First-principles data

We ran WC+SOC on SrSc$_4$Ga$_5$ (P4/mmm) (remark: doubtful) and found that its electronic DOS in a window of about ±0.2 eV centered on the Fermi energy is 0.527 states/eV per atom.

When Ta4Mo3Ir (Pmmm) (+1.6% biaxial strain in the (001) plane) is calculated with DFT (PBEsol), the electronic DOS in a window of about ±0.2 eV centered on the Fermi energy is 0.565 states/eV per atom, the elastic strain energy is 9.613 meV per atom and the average in-plane stress (tensile positive) is 5.776 GPa.